Computed values

We ran HISS on a C vacancy near the interface of SiO2 on the polar faces of 4H-SiC (3.8 Å into the 4H-SiC from interface 1, the Si face, (0001), of 4H-SiC against SiO2, at a site bonded to 4 Si) (remark: one site in one model; the same calculation in HSE06 missed its lab check) and found that its (+2/+1) charge transition level above the VBM of 4H-SiC is 1.73 eV, its (+1/0) charge transition level above the VBM of 4H-SiC is 1.96 eV, its (0/-1) charge transition level above the VBM of 4H-SiC is 3.03 eV and its (-1/-2) charge transition level above the VBM of 4H-SiC is 3.03 eV.